Computed values

formula, space group, system, theory, remark, result
"dissociative electron ionisation of an isolated C₂F₃Br molecule giving neutral CFBrCF, F⁺ and 2 outgoing electrons", -, parent molecule: bromotrifluoroethylene, ωB97M-V//ωB97X-D3(BJ), -, thermochemical threshold energy at 0 K 22.90 eV
WOCl₃ adsorbed on Si-terminated t-WSi₂(112), -, -, rev-vdW-DF2, "this method missed its lab check on binding energies; the surface itself rearranges; some starts fell apart, so it may be short-lived", harmonic free energy of adsorption at 10 Pa (200 °C) -1.50 eV; harmonic free energy of adsorption at 10 Pa (300 °C) -1.19 eV; harmonic free energy of adsorption at 10 Pa (400 °C) -0.87 eV
"adsorbed Mo 4-mer on O-modified Ru(0001) (2×2 adlayer, θ = 1/4, hcp threefold sites)", -, lowest-energy flat-lying configuration, r²SCAN+rVV10, the slab's magnetism may be an artefact, shortest Mo-Mo distance within the cluster 2.24 Å; shortest distance to a surface O atom 2.03 Å; net Bader charge on the cluster 1.86 e; net Hirshfeld spin moment on the cluster 1.5 μB; adhesion energy against the free cluster frozen in this shape (positive if bound) 10.69 eV
otherwise hydrogen-terminated Si(110) surface, -, "reaction SiH2CH3* + H* → SiH2* + CH4(g) (elimination from an adsorbed fragment; the group's CH3 leaves with the other site's H) at two bonded surface atoms (Si-SiH2CH3 and Si-H), cell area 1.25 nm²", r²SCAN+rVV10, "its k-points omit Γ, so the gap may be too wide", "highest occupied level of the slab (before the step, relative to vacuum) -5.13 eV; lowest unoccupied level of the slab (before the step, relative to vacuum) -3.07 eV"
protolytic elimination of CH₃CHCH₂ from Rh(CH₂CHCH₂)₃ + HCl to form Rh(CH₂CHCH₂)₂Cl in the gas phase, -, -, ωB97M-V//ωB97X-D3(BJ), this method missed its lab check on transition metals' reaction enthalpies, reaction enthalpy at 298 K -41.4 kJ/mol; Gibbs energy of reaction at 100 °C and 1 bar -62.5 kJ/mol; Gibbs energy of reaction at 200 °C and 1 bar -67.4 kJ/mol; Gibbs energy of reaction at 300 °C and 1 bar -72.0 kJ/mol; Gibbs energy of reaction at 400 °C and 1 bar -76.4 kJ/mol
loss of H⁺ and H₂O from [VO₂(C₃H₄O₄)(H₂O)₃]⁺ to give [VO(C₃H₂O₄)(OH)(H₂O)₂] in water, -, "ligand, in any protonation state: malonate", r²SCAN-D4/SMD//B3LYP-D4 with 12 explicit outer waters, the same calculation in ωB97M-V/SMD missed its lab check; the method's mean absolute error on like measurements is 2.6 log units, pKa at 25 °C -7.9
a Si vacancy near the interface of SiO2 on Si(110), -, "8.6 Å into the Si from interface 1, at a site bonded to 4 Si", r²SCAN, one site in one model; shallow levels aren't counted, stable charge with the Fermi level at the VBM of Si 0.00 e; stable charge with the Fermi level at the CBM of Si -2 e
cubic InSb (indium(III) antimonide), "F4̄3m, cubic", "1/6[112̄](111) slip, glide set, on the plane adjacent to a pre-existing intrinsic stacking fault, as in twinning", r²SCAN, -, slip vector length 2.676 Å
low-density a-InGaZnO₄ model with ρ = 5.53 g·cm⁻³, -, "O atom (bonded to 2 In and 2 Zn; 2.67 Å from the defect) at an O vacancy holding two H (charge +2; as one H on metal and a hydroxyl; the missing O was bonded to 2 In, 1 Ga and 1 Zn; nearest metals Ga at 1.7 Å, Zn at 2.0 Å, In at 2.6 Å, In at 2.9 Å and Ga at 3.1 Å)", r²SCAN, "not checked against measurements; a learned potential made the glass; without the cell's charged background, about 0.2 eV higher per unit of positive charge; with the core hole its sign may differ", initial-state O 1s binding-energy shift (relative to its element's mean in the defect-free film) 0.35 eV; initial-state O 1s binding-energy shift (relative to the same atom without the defect) 0.34 eV
isolated neutral Rh–Sb diatomic system, -, "lowest-energy state found, with respect to the isolated atoms", scalar-relativistic r²SCAN, not checked against measurements, interaction energy (0.35 Å apart) 8786.4 eV; interaction energy (0.4 Å apart) 6055.8 eV; interaction energy (0.45 Å apart) 4371.4 eV; interaction energy (0.5 Å apart) 3253.3 eV; interaction energy (0.6 Å apart) 1856.8 eV; interaction energy (0.7 Å apart) 1064.2 eV
aluminum cluster (n = 6) on a bare monoclinic-phase HfO₂(1̄11) substrate, -, "most favorable adsorption geometry found, cluster unreacted with the surface", rev-vdW-DF2, the same calculation in r2SCAN+rVV10 missed its lab check, energy per atom relative to the bulk metal 0.61 eV; binding energy per atom against free atoms (positive if bound) 2.73 eV; energy to split into adsorbed clusters of 4 and 2 atoms 1.57 eV; energy to split into adsorbed clusters of 3 and 3 atoms 1.74 eV
Mn-substituted polar orthorhombic ZrO₂ with Mn on 9.38% of cation sites and 4.69% of the O sites vacant to compensate it, -, "0 GPa, Zr₂₉Mn₃O₆₁ quasirandom supercell, single configuration", LDA, not checked against measurements; a more distorted form of the stress-free polar phase is lower, lattice constant a 5.157 Å; lattice constant b 5.036 Å; lattice constant c 5.039 Å
corundum (aluminium oxide), -, "F-H pair (F_O–Hᵢ), lowest-energy configuration for each charge state", HSE06, the pair may not be bound; not checked against measurements, "lowest principal value of the elastic dipole (positive if it expands the crystal) (charge +2, Fermi level at the valence band top) 2.3 eV; middle principal value of the elastic dipole (positive if it expands the crystal) (charge +2, Fermi level at the valence band top) 3.7 eV; highest principal value of the elastic dipole (positive if it expands the crystal) (charge +2, Fermi level at the valence band top) 26.4 eV"
SiH₂OH* dissociation to SiHOH* + H* over the hexagonal MoSi₂(101̄1) surface with Si termination, -, -, harmonic transition-state theory on r²SCAN+rVV10//rev-vdW-DF2, the same calculation in rev-vdW-DF2 missed its lab check on barriers; the surface itself rearranges; no saddle was found on the path, log10 of the forward rate constant in s⁻¹ (200 °C) 11.5; log10 of the forward rate constant in s⁻¹ (300 °C) 12.1; log10 of the forward rate constant in s⁻¹ (400 °C) 12.5
"H_i near the SiO₂/GaN interface, both polar faces of GaN", -, "4.8 Å into the GaN from interface 2, the N face, (000-1), of GaN against SiO2, bonded to 1 N at charge +1, bonded to 3 Ga at charge -1, Fermi level at the VBM of GaN, against H2 molecules", r²SCAN, one site in one model; not checked against measurements, formation energy (charge +1) -0.23 eV; formation energy (charge 0) 2.87 eV; formation energy (charge -1) 4.19 eV
reaction Ti(HN(CH3)2)(N(CH3)2)2(NH2)(Cp)* → Ti(N(CH3)2)2(NH2)(Cp)* + HN(CH3)2* on N/Ti-terminated TiN(100), -, -, RPBE//rev-vdW-DF2, this method puts whole depositions too far uphill, reaction energy (each species adsorbed separately) -1.41 eV
the gas-phase reaction Hf(NEtMe)4 → Hf(NEtMe)3 + NEtMe, -, -, PBE0-D3(BJ), not checked against measurements, bond dissociation enthalpy at 298 K 376.6 kJ/mol; reaction entropy at 298 K and 1 bar 206 J/(mol K)
Zn segregated at the Σ5 (210)[001] symmetric tilt grain boundary in fcc Ir, -, "substitutional at an Ir site 1.8 Å from the GB plane, one solute per 0.83 nm²", r²SCAN, this method missed its lab check, segregation energy from a substitutional site in bulk Ir (negative if bound) -0.10 eV
gaseous MoH2, -, name: molybdenum dihydride, ωB97M-V//ωB97X-D3(BJ), -, Mo 5s share of the extra electron's orbital in the relaxed anion 51 %; Mo 4d share of the extra electron's orbital in the relaxed anion 47 %; root-mean-square radius of the extra electron's orbital in the relaxed anion 1.8 Å
electron-attachment-induced cleavage of vapor-phase GeCl₂(OH)₂ into neutral GeCl(OH)₂ and the atomic chlorine anion, -, -, PBE0-D3(BJ)//ωB97X-D3(BJ), not checked against measurements, thermochemical threshold energy at 0 K 0.40 eV
gaseous YCp, -, name: (cyclopentadienyl)yttrium, r²SCAN-D4//ωB97X-D3(BJ), a ground state's spin is unsure, electronic energy of the triplet relative to the singlet -0.21 eV
cubic CdS (cadmium(II) sulfide), "F4̄3m, cubic", "1/2[110](001) slip, glide plane in the 1.47 Å interlayer gap", r²SCAN, -, slip vector length 4.156 Å
"OH- and NH-terminated β-Si₃N₄(0001) (6.0 OH/nm², 6.0 NH/nm²)", -, "reaction O-[C4H12NSi]* + HfCl4 → O-HfCl3* + [C4H12NSi]Cl at a full inhibitor layer of bis(dimethylamino)dimethylsilane (bound by SiMe2(NMe2)2 + H* → SiC4H12N* + C2H7N; 2.0 per nm²), surface cell area 1.50 nm²", HSE06-D3(BJ)//r²SCAN+rVV10, not checked against measurements; the slab has a lower form, transition-state energy (relative to the separated reactants) 1.42 eV; activation barrier (from the adsorbed state) 2.30 eV; reaction energy (from the separated reactants to the adsorbed products) -0.07 eV; reaction energy (from the separated reactants to the separated products) 0.17 eV
Ta (single atom) / free-standing pristine 1L 1H-MoTe₂, -, -, RPBE on r²SCAN+rVV10 geometries, the same calculation in r2SCAN+rVV10 missed its lab check; the top is a crossing of two electronic states, energy relative to the free atom (at the transition state for passing through) -1.30 eV
CH3OH adsorbed on Al-terminated Al3Ti(110), -, -, r²SCAN+rVV10//rev-vdW-DF2, the same calculation in rev-vdW-DF2 missed its lab check on binding energies, harmonic free energy of adsorption at 10 Pa (200 °C) 0.40 eV; harmonic free energy of adsorption at 10 Pa (300 °C) 0.63 eV; harmonic free energy of adsorption at 10 Pa (400 °C) 0.86 eV
a 6-atom Ta cluster on bare TiC(100), -, unreacted with the surface, PBEsol, "the same calculation in r2SCAN+rVV10 missed its lab check; a larger cell may hold a lower, longer shape", energy of the heaped or upright form less the flat-lying form 0.93 eV
Cu, Fm-3m, "B step (close-packed, with a triangular microfacet) on the (111) surface, unreconstructed, one layer high, from the vicinal (331) surface with terraces 5.1 Å wide", RPBE on rescaled PBEsol geometries, the same calculation in r2SCAN+rVV10 missed its lab check, step formation energy per period 234 meV; step formation energy per length 89.9 meV/Å
clean W(110) surface, -, "MoCl5 adsorbed on a full inhibitor layer of methanesulfonic acid (bound by MeSO3H → CH3SO3* + ½ H2; 6.1 per nm²), surface cell area 1.48 nm²", r²SCAN+rVV10, "the adsorbed precursor is ionized, so this holds only at about one per cell", shortest distance from the molecule's Cl to an inhibitor's H 2.58 Å; height of the precursor's Mo above the undisturbed layer's top heavy atom 3.1 Å; net Bader charge of the adsorbed molecule -0.84 e
[Bi(C₂H₆O₇P₂)(H₂O)₆]⁺ dissolved in water, -, "dodecahedral, singlet, ligand bound by 2 phosphoryl O, protonated at alcohol O and phosphoryl O ×2; ligand, in any protonation state: 1-hydroxyethane-1,1-diphosphonate", B3LYP-D4/C-PCM with no outer waters, -, O-H bond length of the most positive H 0.974 Å; zero-point energy 663.3 kJ/mol; coordination number of Bi 8
bixbyite indium sesquioxide, -, "F-Ga pair (F_O–Ga_In), charge +1, on the In site with 6 O at 2.13 to 2.23 Å, atom: O with 1 Ga at 2.00 Å and 3 In at 2.22 to 2.30 Å, 2.0 Å from the defect", HSE06 ΔSCF on r²SCAN geometries, such values missed their lab check, core-level O 1s binding-energy shift (relative to the perfect crystal) 0.57 eV
CrB-type HfAl, -, "r²SCAN meta-GGA geometry, axes labelled b, c, a from longest to shortest", r²SCAN+SOC + Boltzmann transport with a constant mean free path, the same calculation in r2SCAN missed its lab check; so anisotropic that a polycrystal's value can lie far from the mean, apparent carrier density from the size of the mean Hall coefficient at 295 K 1.16 ×10²² cm⁻³; Hall mobility at 295 K per nm of mean free path 4.25 cm²/(V s)
isolated neutral Ca–Rh diatomic system, -, "energy: CM frame, scattering: classical, potential: repulsive part, state: lowest found", scalar-relativistic CCSD(T), "not checked against measurements; less sure, as one determinant describes the pair poorly", momentum-transfer cross section (at 100 eV) 3.77 Å²; momentum-transfer cross section (at 300 eV) 2.40 Å²; momentum-transfer cross section (at 1000 eV) 1.33 Å²; momentum-transfer cross section (at 3000 eV) 0.665 Å²